Calculated properties

Boltzmann equation in r2SCAN+U predicts that Ag2CuTiO4 (P2/m) has a relative contribution of phonon coherences to the lattice thermal conductivity at 300 K (BTE, r2SCAN+U) of 5.00 % and a mean fractional phonon linewidth ⟨Γ/ω⟩ at T = 300 K from r²SCAN+U of 3.2 %. Boltzmann equation in r2SCAN+U gives rhombohedral Mn2FeCr3O8 (R-3m) a relative contribution of phonon coherences to the lattice thermal conductivity at 300 K (BTE, r2SCAN+U) of 1.23 % and a mean fractional phonon linewidth ⟨Γ/ω⟩ at T = 300 K from r²SCAN+U of 0.8 %. Boltzmann equation in r2SCAN+U gives triclinic K2Cu3Ge5O14 (P-1) a relative contribution of phonon coherences to the lattice thermal conductivity at 300 K (BTE, r2SCAN+U) of 21.02 % and a mean fractional phonon linewidth ⟨Γ/ω⟩ at T = 300 K from r²SCAN+U of 3.5 %. Boltzmann equation in r2SCAN+U+rVV10 gives tetragonal Sr2CuO3Cl (P4/nmm) a relative contribution of phonon coherences to the lattice thermal conductivity at 300 K (BTE, r2SCAN+U) of 6.14 % and a mean relative phonon linewidth at 300 K (dispersion-corrected r2SCAN+U) of 2.31 %. Boltzmann equation in r2SCAN+U predicts that monoclinic CuAu2RuO4 (P2/m) has a relative contribution of phonon coherences to the lattice thermal conductivity at 300 K (BTE, r2SCAN+U) of 3.00 % and a mean fractional phonon linewidth ⟨Γ/ω⟩ at T = 300 K from r²SCAN+U of 2.1 %. Boltzmann equation in r2SCAN+U predicts that monoclinic Sr2CuSb2O8 (C2/m) has a relative contribution of phonon coherences to the lattice thermal conductivity at 300 K (BTE, r2SCAN+U) of 4.00 % and an average frequency-normalised phonon broadening at 300 K from r2SCAN+U Boltzmann transport calculations of 1.70 %. Boltzmann equation in r2SCAN+U predicts that orthorhombic BaCu2O3 (Cmmm) has a relative contribution of phonon coherences to the lattice thermal conductivity at 300 K (BTE, r2SCAN+U) of 3.56 % and a mean fractional phonon linewidth ⟨Γ/ω⟩ at T = 300 K from r²SCAN+U of 2.5 %. Boltzmann equation in r2SCAN+U gives orthorhombic ZnV3O8 (Iba2) a relative contribution of phonon coherences to the lattice thermal conductivity at 300 K (BTE, r2SCAN+U) of 32.96 % and an average frequency-normalised phonon broadening at 300 K from r2SCAN+U Boltzmann transport calculations of 2.79 %.